DFT results

When cleavage of a bond to H in BHN(C(CH3)(NCH3))(CH3)* forming BN(C(CH3)(NCH3))(CH3)* and H* on ruthenium (10-15) is calculated with optB88-vdW//rev-vdW-DF2 (remark: not checked against measurements; a bond is so stretched that an adsorbate may be little more than its pieces), the reaction energy at infinite separation of the adsorbed species is -0.53 eV.